Simulation summary

harmonic transition-state theory on optB88-vdW//rev-vdW-DF2 gives the reaction SiHF* → SiH* + F* on Si/Ti-terminated C54-TiSi2(131) (axes a < b < c) (remark: the same calculation in rev-vdW-DF2 missed its lab check on barriers; the saddle is mainly another motion than the bond's breaking) a log10 of the forward rate coefficient in s⁻¹ at 200 °C of 10.8, a log10 of the forward rate coefficient in s⁻¹ at 300 °C of 11.1, a log10 of the forward rate coefficient in s⁻¹ at 400 °C of 11.4 and a base-10 logarithm of the per-site reverse rate constant in s⁻¹ at 300 °C and unit coverages of 4.4.